According to r2SCAN molecular dynamics, the C knock-on in C in Fd-3m (4 C nearest neighbours, 184-atom supercell at 0 K, initial velocity ~3° from [110] and 37° from the vector to one of those neighbours, aimed to miss the C atom 2.5 Å ahead by 0.1 Å) has a maximum excursion d$_{max}$ of the primary knock-on atom (PKA) following a recoil of 42.8 eV of 3.22 Å, a maximum excursion d$_{max}$ of the primary knock-on atom (PKA) following a recoil of 51.4 eV of 3.50 Å, a maximum excursion d$_{max}$ of the primary knock-on atom (PKA) following a recoil of 56.3 eV of 3.58 Å and a maximum excursion d$_{max}$ of the primary knock-on atom (PKA) following a recoil of 61.6 eV of 4.16 Å.